DFT results

AlSbSiO<sub>6</sub> (space group P312, No. 149) by r2SCAN+rVV10 -> formation energy -2.54 eV/atom
MgBeO<sub>2</sub> (space group P3m1, No. 156) by r2SCAN -> formation energy -2.76 eV/atom
GeNbO4 (space group C2/m) by r2SCAN -> formation energy -2.31 eV/atom
NaCa5Ni4O12 (space group C2) by r2SCAN+U -> formation energy -2.08 eV/atom
Bi<sub>2</sub>SiSe<sub>5</sub> (space group Cmc2<sub>1</sub>, No. 36) by r2SCAN+rVV10 -> formation energy -0.29 eV/atom
FeIrPt2 (space group I4/mmm, #139) by r2SCAN -> formation energy -0.12 eV/atom
Cu<sub>2</sub>Cd<sub>2</sub>SnSe<sub>5</sub> (space group C2, No. 5), NSP calculation by r2SCAN+rVV10 -> formation energy -0.48 eV/atom
Bi<sub>2</sub>SnTe<sub>5</sub> (space group C2/m, No. 12) by r2SCAN+rVV10 -> formation energy -0.23 eV/atom
Hf2VN4 (space group P63/mmc) by r2SCAN+rVV10 -> formation energy -1.63 eV/atom
VNiSi<sub>2</sub> (space group P2<sub>1</sub>, No. 4) by r2SCAN -> formation energy -0.40 eV/atom
CaAlC<sub>2</sub> (space group P1, No. 1) by r2SCAN+rVV10 -> formation energy -0.25 eV/atom
Ti<sub>9</sub>Sn<sub>2</sub>Si<sub>2</sub>C<sub>6</sub> (space group R-3m, No. 166) by r2SCAN -> formation energy -0.81 eV/atom
VCu<sub>2</sub>Bi (space group I4/mmm, No. 139) by r2SCAN+rVV10 -> formation energy 0.39 eV/atom
Ba<sub>3</sub>RuP<sub>3</sub> (space group P-1, No. 2) by r2SCAN -> formation energy -0.93 eV/atom
Ba<sub>3</sub>Y<sub>2</sub>P<sub>4</sub> (space group I4/mmm, No. 139) by r2SCAN -> formation energy -1.32 eV/atom
InIrO (space group R-3, No. 148), NSP calculation by r2SCAN -> formation energy -0.97 eV/atom
SrPt<sub>3</sub>Se<sub>4</sub> (space group Pm-3n, No. 223) by r2SCAN+rVV10 -> formation energy -0.76 eV/atom
SrInO<sub>2</sub>(NO<sub>2</sub>) (space group Pmmn, No. 59) by r2SCAN -> formation energy -1.55 eV/atom
AuHfTiO<sub>5</sub> (space group P2<sub>1</sub>/c, No. 14) by r2SCAN+U -> formation energy -2.71 eV/atom
RuIr<sub>2</sub>O<sub>7</sub> (space group Immm, No. 71) by r2SCAN+rVV10 -> formation energy -0.89 eV/atom
MgAl2S4 (space group Fd-3m) by r2SCAN -> formation energy -1.38 eV/atom
NbCoP<sub>2</sub> (space group P-3m1, No. 164) by r2SCAN+rVV10 -> formation energy -0.79 eV/atom
SrGa<sub>2</sub>O<sub>3</sub>Se (space group P-31c, No. 163) by r2SCANh -> formation energy -2.16 eV/atom
LaYHfSe<sub>5</sub> (space group Pmc2<sub>1</sub>, No. 26) by r2SCAN+rVV10 -> formation energy -1.97 eV/atom